LDA gives monoclinic Mg4InGaSb2N8 in #6 (remark: doubtful: it includes the strain energy of another functional's geometry) a ΔH_mix relative to Mg2InSbN4 (Pmn21) and Mg2GaSbN4 (Pmn21) of 7.801 meV atom⁻¹.